First-principles data

Task: estimate the RPBE result for interstitial carbon at the (113)[11̄0] Σ11 symmetric tilt grain boundary of fluorite NiSi₂ (areal solute density 1/0.72 nm⁻²) (remark: not checked against measurements).
Answer: energy of the solute at its most stable segregation site minus that at an interstitial site in bulk NiSi₂ -1.88 eV